Compound	Symmetry	System	Theory	Remark	Result
amorphous SiO2 with 4.1 OH per nm²	-	reaction O-H* + SiHCl3 → O-SiCl3* + H2, 1.45 nm² cell	HSE06-D3(BJ)//r2SCAN+rVV10	r2SCAN+rVV10 missed its lab check on barriers; one patch of a glass that a learned potential made; the slab has a lower form	transition-state energy relative to the adsorbed state 1.34 eV; ETS relative to the separated reactants 0.56 eV
InGaZnO4	P2/m	vacancy of In next to a vacancy of O, with its cations ordered, in its lowest form at each charge	HSEsol	not checked against measurements	P_min (q = -1, EF at VBM), lowest principal value of the elastic dipole tensor Pij (P > 0 for expansion) -2.0 eV; elastic dipole P_mid (intermediate eigenvalue, positive for outward expansion of the crystal), charge -1, EF = VBM 4.0 eV; highest principal component of the elastic dipole tensor, P_max (charge state -1, Fermi level at the valence band maximum, positive for expansion of the host) 5.0 eV
Br adsorbed on clean Au(100), coverage 0.7 nm⁻²	-	removal of one surface atom as Au(g), A = 1.34 nm² per surface cell	RPBE//r2SCAN+rVV10	not checked against measurements; an upper bound	ΔE_removal at the most favorable site found, with any ligands drawn from the surface 2.66 eV
2H-MoS₂	-	V(S)–O(S), 2H polytype, at the measured lattice, charge 0, atom: S with 3 Mo at 2.40 to 2.43 Å, 3.1 Å from the defect	r2SCAN	-	ground-state Bader charge of S -0.61 e; Bader charge difference Δq of S (defective minus pristine crystal) 0.02 e
hydrolysis of the B-O bond in BF₂-OSi(OH)₃ (a borosilicate glass cluster model) by water in aqueous solution	-	+3 explicit H2O, pure H2O, associative	ωB97M-V/SMD//B3LYP-D4	this method missed its lab check	gas-phase ΔEel part of the activation Gibbs energy at 25 °C 45.9 kJ mol⁻¹; continuum solvation term of the activation Gibbs energy ΔG‡ at 25 °C 4.7 kJ mol⁻¹; zero-point vibrational energy (ZPVE) contribution to the Gibbs energy of activation at 25 °C -4.5 kJ mol⁻¹; thermal enthalpy term in the activation free energy at 25 °C 1.8 kJ mol⁻¹; −TΔ‡S (25 °C) -4.5 kJ mol⁻¹
Si(111) surface whose outermost atoms are each bonded to one terminal H	-	ordered monolayer of the alkene C10H20 (Si-H* + R-CH=CH2 → Si-CH2CH2R*, R = octyl), 3.13 molecules/nm², 2 per cell	rev-vdW-DF2	not checked against measurements	reaction energy per molecule relative to the uncoated surface and gas-phase molecules (negative = favorable) -1.92 eV; area-normalised energy of reaction between the uncoated substrate and the vapour (negative when exothermic) -6.0 eV/nm²
4H-SiC	-	Feᵢ center, 4H polytype, charge 0, spin 1, about C3v symmetry, nucleus: Si with 4 C at 1.84 to 1.88 Å, 3.67 Å from the atom with the most spin	PBEsol on HSE06 geometries	-	Voronoi atomic spin population ρ 0.025 electrons
gaseous ZrEtCl2	-	name: dichloro(ethyl)zirconium	binary-encounter-Bethe (BEB) theory on Hartree-Fock orbitals with an ωB97M-V threshold	not checked against measurements; Hartree-Fock's electronic state may differ from DFT's	electron-impact TICS at 8 eV 0.174 Å²; electron-impact TICS at 10 eV 0.486 Å²; electron-impact TICS at 12 eV 0.964 Å²; electron-impact TICS at 15 eV 2.78 Å²; electron-impact TICS at 20 eV 6.60 Å²; electron-impact TICS at 30 eV 11.6 Å²
TiN	Fm3̄m, no. 225	Bᵢ center, B at its preferred site, with 3 N and 1 Ti in its coordination shell	r2SCAN	rough, from a coarse k-mesh	defect relaxation volume 9.6 Å3
Cl at the coincidence-site interface formed by joining Mo(110) to Ti(0001)	-	area per solute 1.05 nm², surface cell ratio 15:14, relative rotation 0.4°, residual Ti strain 1.4% / -0.6%	PBEsol	the same calculation in r2SCAN missed its lab check; an idealized interface, with no sites tried inside the Ti; the partner has distorted; a lower, rearranged form isn't counted	Rice-Wang change in work of separation per solute atom, solute on the Ti fracture surface (negative if embrittling) -4.80 eV
excess Sn atom in non-crystalline Al₂O₃	-	defect charge +1, EF at mid-gap, mean over cells (lowest-energy site in each)	r2SCAN	not checked against measurements; a learned potential made the glass	solution energy relative to bulk Sn 2.44 eV; solution energy relative to a free Sn atom -0.69 eV
the gas-phase ligand exchange NbF5 + AlH(CH3)2 → NbHF4 + Al(CH3)2F	-	-	PW6B95-D3(BJ)//ωB97X-D3(BJ)	not checked against measurements	enthalpy of reaction at 298 K -36.8 kJ mol⁻¹